Computed values

1. InGaAlAs3 [Cm], neutral As vacancy (next to 2 Al, 1 Ga and 1 In), 36-atom cell: PBEsol0 calculated gap between filled and empty levels 1.048 eV, largest spin moment on one atom 0.164 μB